Calculations on the gas-phase reaction MoO2Cl2 + NH3 → MoO2Cl(NH2) + HCl with transition-state theory on ωB97M-V//PBE0-D3(BJ) (remark: not checked against measurements; the barrier from the reactants' complex may be much higher) yield a log10(k_obs/s⁻¹) under pseudo-first-order conditions, 100 Pa co-reactant, 200 °C of -5.1, a log10(k_obs/s⁻¹) under pseudo-first-order conditions, 100 Pa co-reactant, 300 °C of -3.7 and a log10(k_obs/s⁻¹) under pseudo-first-order conditions, 100 Pa co-reactant, 400 °C of -2.7.
With transition-state theory on CCSD(T)//PBE0-D3(BJ), we obtain for the gas-phase reaction BiPh3 + H2O → BiPh2(OH) + C6H6 (remark: not checked against measurements; the barrier from the reactants' complex may be much higher) a log10(k_obs/s⁻¹) under pseudo-first-order conditions, 100 Pa co-reactant, 200 °C of -13.8, a log10(k_obs/s⁻¹) under pseudo-first-order conditions, 100 Pa co-reactant, 300 °C of -10.9 and a log10(k_obs/s⁻¹) under pseudo-first-order conditions, 100 Pa co-reactant, 400 °C of -8.9.
Calculations on the gas-phase reaction Ta(OMe)5 + NH3 → Ta(NH2)(OMe)4 + MeOH with transition-state theory on ωB97M-V//PBE0-D3(BJ) (remark: not checked against measurements; the saddle lies below the separated products; the barrier from the reactants' complex may be much higher) yield a log10(k_obs/s⁻¹) under pseudo-first-order conditions, 100 Pa co-reactant, 200 °C of 0.0, a log10(k_obs/s⁻¹) under pseudo-first-order conditions, 100 Pa co-reactant, 300 °C of 0.3 and a log10(k_obs/s⁻¹) under pseudo-first-order conditions, 100 Pa co-reactant, 400 °C of 0.6.
With transition-state theory on CCSD(T)//PBE0-D3(BJ), we obtain for the gas-phase reaction Sb(OEt)3 + H2O → Sb(OH)(OEt)2 + EtOH (remark: not checked against measurements; the barrier from the reactants' complex may be much higher) a log10(k_obs/s⁻¹) under pseudo-first-order conditions, 100 Pa co-reactant, 200 °C of -3.6, a log10(k_obs/s⁻¹) under pseudo-first-order conditions, 100 Pa co-reactant, 300 °C of -2.7 and a log10(k_obs/s⁻¹) under pseudo-first-order conditions, 100 Pa co-reactant, 400 °C of -2.0.